Calculations on a struck O lattice atom in InGaZnO4 (indium gallium zinc oxide) (layered, Ga/Zn-ordered, axes b < a < c, PKA bonded to 1 Ga and 3 In, 182-atom supercell, 0 K, recoil ~3° off [010], 43° from the closest bond direction, impact parameter 0.2 Å to the O atom 3.3 Å ahead) with r²SCAN molecular dynamics yield a max. KE of any other atom (E_PKA = 11.9 eV) of 0.8 eV, a max. KE of any other atom (E_PKA = 14.3 eV) of 0.9 eV and a max. KE of any other atom (E_PKA = 17.2 eV) of 1.2 eV. Calculations on an O atom (bonded to 2 In and 2 Zn; 3.34 Å from the defect) at an O vacancy holding one H (charge +1; as H on metal; the missing O was bonded to 1 In and 3 Zn; nearest metals Zn at 1.8 Å, Zn at 1.8 Å, Zn at 2.0 Å, In at 2.4 Å and Ga at 3.6 Å) in non-crystalline In–Ga–Zn oxide with [In]:[Ga]:[Zn] = 1:1:4 with DFT (r2SCAN) (remark: such values missed their lab check; a learned potential made the glass) yield a C_Q(¹⁷O) of -1.76 MHz and a quadrupolar asymmetry of 0.44. With r²SCAN with HSE06 band edges, we obtain for a substitutional lead impurity at the indium site (Pb_In) in ordered In0.5Al0.5P in P-4m2 (remark: such peaks were too low in GaN; this method missed its lab check on levels) a vertical emission energy for radiative hole capture by the 0 state of 1.22 eV. With PBEsol with a finer k-mesh on r²SCAN+rVV10 geometries, we obtain for a (001)-oriented polar orthorhombic Hf0.5Zr0.5O2 film (space group Pca2_1) between two short-circuited RuAl(110) electrodes (8 cation layers, ordered alloy, CsCl-structure RuAl lattice-matched to the film, abrupt monodomain, P measured from cubic fluorite, top interface with an extra 1/2 H per outermost cation, polarization directed away from the top interface) (remark: the same calculation in HSE06 missed its lab check) an n-type SBH (polarization away from the interface) of 1.27 eV, a Schottky barrier for electrons Φ_Bn (P toward the contact) of 1.47 eV, a p-type SBH (polarization away from the interface) of 2.78 eV and a p-type Schottky barrier with polarisation pointing towards the interface of 2.58 eV.